FeCo4Si3 (space group Cmmm, No. 65) was studied in LDA (remark: doubtful: the cell and its end members may not have kept one structure), where its energy of mixing ΔE_mix (reference states: Fe5Si3 and Co5Si3, both in space group Cmmm) equals 18.41 meV atom⁻¹.